First-principles data

When the reaction MoO2Cl2 → MoOCl2* + O* at a full inhibitor layer of (dimethylamino)trimethylsilane (bound by SiMe3(NMe2) → SiC5H14N* + ½ H2; 2.0 per nm²) on Rh(111) (clean surface) (0.99 nm² supercell, gas pressure 10 Pa) is calculated with transition-state theory on r²SCAN+rVV10 (remark: not checked against measurements; r2SCAN+rVV10's magnetism here may be an artefact; the inhibitors move aside, over an unknown barrier; the product can fall back, so it assumes a further step that takes 1 s; with estimated vibrations), the common logarithm of the net per-site reaction rate in s⁻¹ at 250 °C, competition from other reactions ignored is -5.1, the common logarithm of the net per-site reaction rate in s⁻¹ at 400 °C, competition from other reactions ignored is -3.9 and the common logarithm of the net per-site reaction rate in s⁻¹ at 550 °C, competition from other reactions ignored is -4.0.